compound, symmetry, functional, cell volume per atom [Å3/atom]
Pb2Te3, R-3m, rVV10, 35
intermetallic ScRhCuZn, "F-43m, #216", DFT-LDA, 14
lithium lanthanum tin oxide (LiLaSn2O6), "R3, #146", r2SCAN meta-GGA, 13
Sn3S2Se4, "P-3m1, #164", r²SCAN+D3(BJ), 25